compound  system  theory  remark  result
bare MgO (100) substrate  surface Mg atom (bonded to 5 O, and to O of the adsorbate; 0.2 Å above the adsorbate-free surface's top heavy atom; one of 2 alike) beside intact adsorbed HCOOH, θ = 0.71 nm⁻²  r2SCAN ΔSCF on r2SCAN+rVV10 geometries  its calibration, in a metal, may not carry over; at best metastable, as a reacted form is lower  Mg 2p3/2 XPS peak position on a binding-energy scale zeroed at the adsorbate-free surface's vacuum level and calibrated with one measured line 53.63 eV
α-cristobalite SiO$_{2}$(101) slab with single (Q3) silanols at a coverage of 4.9 nm⁻²  Mg atom (in C6H18HfMgN3O; bonded to O and N, and to 2 O of the surface) of the adsorbed product of the step Mg-O-H* + Hf(NMe2)4 → Mg-O-Hf(NMe2)3* + HNMe2 (earlier: MgCp2 binds at O-H and loses Cp as CpH, then H2O replaces the grafted group's Cp with OH, releasing CpH), θ = 0.61 nm⁻²  r2SCAN ΔSCF on r2SCAN+rVV10 geometries  its lab check passed, but had no case like this; its calibration, in a metal, may not carry over; the product may have lower forms  Mg 2p3/2 XPS peak position on a binding-energy scale zeroed at the adsorbate-free surface's vacuum level and calibrated with one measured line 55.74 eV
amorphous InGaZnO4 with 6.9 OH per nm²  Mg atom (bonded to 5 O of the surface) of the adsorbed product of the step O-H* + O-Mg(C5H5)* → (O)2Mg* + CpH (earlier: MgCp2 binds at O-H and loses Cp as CpH), coverage 0.86 per nm²  r2SCAN ΔSCF on r2SCAN+rVV10 geometries  its lab check passed, but had no case like this; one small patch, and a learned potential made the glass; the surface is metastable, as it has a lower form; its calibration, in a metal, may not carry over; the product may have lower forms  Mg 2p3/2 XPS peak position on a binding-energy scale zeroed at the adsorbate-free surface's vacuum level and calibrated with one measured line 55.17 eV
Ru(0001)-p(2×2)-O (θ = 1/4, hcp sites)  Mg atom (bonded to 6 C, and to O of the surface) of intact adsorbed MgCp2, θ = 0.99 nm⁻²  PBEsol ΔSCF on r2SCAN+rVV10 geometries  its lab check passed, but had no case like this; partly dissociated, with a bond stretched by over 18%; its calibration, in a metal, may not carry over  binding energy E$_{b}$ of the magnesium 2p3/2 level with respect to the Fermi energy after calibration to one experimental line 50.45 eV
bare NiSi (010) substrate (Pnma axes, b < a, c)  Mg atom (bonded to 5 C, and to 2 Ni and Si of the surface) of intact adsorbed MgCp2, θ = 0.89 nm⁻²  r2SCAN ΔSCF on r2SCAN+rVV10 geometries  its lab check passed, but had no case like this; the thin slab distorts; the surface is metastable, as it has a lower form; partly dissociated, with a bond stretched by over 18%; its calibration, in a metal, may not carry over; at best metastable, as a reacted form is lower  binding energy E$_{b}$ of the magnesium 2p3/2 level with respect to the Fermi energy after calibration to one experimental line 50.50 eV
pristine iridium (111) substrate  Mg atom (bonded to 4 C, and to 3 Ir of the surface) of intact adsorbed MgCp2, θ = 0.98 nm⁻²  PBEsol ΔSCF on r2SCAN+rVV10 geometries  its lab check passed, but had no case like this; partly dissociated, with a bond stretched by over 18%; its calibration, in a metal, may not carry over  binding energy E$_{b}$ of the magnesium 2p3/2 level with respect to the Fermi energy after calibration to one experimental line 50.22 eV
clean α-Al$_{2}$O$_{3}$(0001)  Mg atom (bonded to 3 C, and to 3 O of the surface) of intact adsorbed MgCp2, θ = 0.73 nm⁻²  PBEsol ΔSCF on r2SCAN+rVV10 geometries  its lab check passed, but had no case like this; partly dissociated, with a bond stretched by over 18%; its calibration, in a metal, may not carry over  Mg 2p3/2 XPS peak position on a binding-energy scale zeroed at the adsorbate-free surface's vacuum level and calibrated with one measured line 55.24 eV
gaseous bis(ethylcyclopentadienyl)magnesium (Mg(EtCp)2)  Mg atom (bonded to 10 C), isolated molecular species  RPBE ΔSCF on r2SCAN+rVV10 geometries  its lab check passed, but lacked some of these elements; its calibration, in a metal, may not carry over  Mg 2p3/2 CEBE (vs. vacuum, calibrated to one measured line) 56.22 eV
hydroxylated monoclinic HfO2(-111), with 2.3 terminal OH and 2.3 bridging OH per nm²  Mg atom (bonded to 6 C, and to 2 O of the surface) of intact adsorbed MgCp2, coverage 0.76 per nm²  PBEsol ΔSCF on r2SCAN+rVV10 geometries  its lab check passed, but had no case like this; partly dissociated, with a bond stretched by over 18%; its calibration, in a metal, may not carry over  Mg 2p3/2 XPS peak position on a binding-energy scale zeroed at the adsorbate-free surface's vacuum level and calibrated with one measured line 55.17 eV
unpassivated silicon (100) in the p(2×2) tilted-dimer structure  Mg atom (bonded to 4 C, and to 2 Si of the surface) of intact adsorbed MgCp2, θ = 0.85 nm⁻²  HSE06 ΔSCF on r2SCAN+rVV10 geometries  its lab check passed, but had no case like this; partly dissociated, with a bond stretched by over 18%; its calibration, in a metal, may not carry over  Mg 2p3/2 XPS peak position on a binding-energy scale zeroed at the adsorbate-free surface's vacuum level and calibrated with one measured line 56.19 eV